DD-r2SCAN run on 3C-SiC in F-43m, Co on Si's site, in its lowest form at each charge (remark: not checked against measurements) finished: transition level above valence band (+1/0) = 1.12 eV, pressure coefficient of the transition level's height above the valence band (+1/0) = 13 meV/GPa, pressure coefficient of the transition level's depth below the conduction band (+1/0) = -15 meV/GPa
DD-r2SCAN run on baddeleyite-type hafnium dioxide, nitrogen at an interstitial site, net spin 0 μB at charge +1 and 1 μB at charge 0, in a metastable form at charge 0 (remark: depends on the cell's size) finished: transition level above valence band (+1/0) = 6.07 eV, transition level below conduction band (+1/0) = 0.51 eV
HSE06 run on beta-trisilicon tetranitride, hydrogen at an interstitial site, net spin 1 μB at charge 0 and 0 μB at charge -1, in a metastable form at charge -1 (remark: one charge is never the lowest (negative U)) finished: transition level above valence band (0/-1) = 2.80 eV, transition level below conduction band (0/-1) = 2.97 eV
HISS run on beta-gallia, arsenic on the oxygen site, on the O site with 4 Ga neighbours at a mean 2.01 Å, net spin 0 μB at charge +3 and 1 μB at charge +2, in a metastable form at charge +2 (remark: it has rearranged away from the named sites; one charge is never the lowest (negative U); this method missed its lab check) finished: transition level above valence band (+3/+2) = 4.23 eV, transition level below conduction band (+3/+2) = 1.17 eV
r2SCAN run on nitrogen substituting for oxygen in amorphous InGaZnO4 with a low density of 4.75 g/cm³, at an O site originally bonded to Ga at 1.86 Å, Ga at 1.89 Å, In at 2.23 Å (remark: a learned potential made the glass; not checked against measurements, and a related check on crystals missed; one site in one model; includes a lasting rearrangement of the glass) finished: transition level above valence band (+1/-1) = 0.78 eV
HISS run on carbon (C) in Fd-3m, substitutional fluorine atom, net spin 0 μB at charge +1 and 1 μB at charge 0 (remark: this method missed its lab check) finished: transition level above valence band (+1/0) = 1.33 eV, transition level below conduction band (+1/0) = 4.69 eV
DD-r2SCAN run on wurtzite GaN in P63mc, Na on Ga's site, net spin 1 μB at charge -1 and 0 μB at charge -2 finished: transition level above valence band (-1/-2) = 1.54 eV, transition level below conduction band (-1/-2) = 2.15 eV
HSE06 run on sinoite (disilicon dinitride oxide), phosphorus on the oxygen site (remark: a charge may not be stable; the carriers may be the host's own; the host's gap may be too narrow; not checked against measurements) finished: transition level above valence band (+3/+2) = 0.53 eV, transition level below conduction band (+3/+2) = 6.06 eV
HSE06 run on Al7 N8 Sc1 in Cm, iron at an interstitial site, an ordered alloy (remark: a lower state may be missing; less sure for a partly filled d or f shell; the host's gap may be too narrow; this method missed its lab check) finished: transition level above valence band (0/-1) = 5.05 eV, transition level below conduction band (0/-1) = 0.33 eV
r2SCAN run on alpha-aluminium oxide in R-3c, manganese on the aluminum site, in its lowest form at each charge (remark: not checked against measurements) finished: transition level above valence band (0/-1) = 3.43 eV, pressure coefficient of the transition level's height above the valence band (0/-1) = 25 meV/GPa, pressure coefficient of the transition level's depth below the conduction band (0/-1) = 25 meV/GPa
r2SCAN with HSE06 band edges run on hafnium zirconate (HfZrO4) in P2_1, copper at an interstitial site, an ordered alloy (remark: a lower state may be missing; less sure for a partly filled d or f shell; the carriers may be the host's own; the host's gap may be too narrow) finished: transition level above valence band (+3/+2) = 0.77 eV, transition level below conduction band (+3/+2) = 4.94 eV, transition level above valence band (+2/+1) = 2.06 eV, transition level below conduction band (+2/+1) = 3.65 eV, transition level above valence band (+1/-1) = 4.48 eV, transition level below conduction band (+1/-1) = 1.23 eV
HSE06 run on tetragonal rutile stannic oxide, carbon on the oxygen site (remark: an unsure finite-size correction; the host's gap may be too narrow) finished: transition level above valence band (+6/+4) = 1.15 eV, transition level below conduction band (+6/+4) = 1.72 eV
rev-vdW-DF2 run on ruthenium atom replacing sulfur in a free-standing 2H-WS2 monolayer (remark: such values missed their lab check) finished: transition level above valence band (+1/0) = 0.04 eV, transition level below conduction band (+1/0) = 1.82 eV, transition level relative to the vacuum level (+1/0) = -5.89 eV, transition level above valence band (0/-1) = 1.55 eV, transition level below conduction band (0/-1) = 0.32 eV, transition level relative to the vacuum level (0/-1) = -4.38 eV
HSE06 run on freestanding 1T-SnS2 monolayer with one S adatom (remark: such values missed their lab check) finished: transition level above valence band (+2/0) = 0.73 eV, transition level below conduction band (+2/0) = 1.79 eV, transition level relative to the vacuum level (+2/0) = -6.71 eV
HSE06 run on monoclinic ZrO2 in P21/c, Mg on Zr's site, in its lowest form at each charge (remark: not checked against measurements) finished: transition level above valence band (0/-2) = 1.39 eV, pressure coefficient of the transition level's height above the valence band (0/-2) = 5 meV/GPa, pressure coefficient of the transition level's depth below the conduction band (0/-2) = -8 meV/GPa
HSE06 run on h-boron nitride, nickel at an interstitial site (remark: a lower state may be missing; less sure for a partly filled d or f shell; a charge may not be stable; the host's gap may be too narrow; this method missed its lab check) finished: transition level above valence band (0/-2) = 5.31 eV, transition level below conduction band (0/-2) = 0.20 eV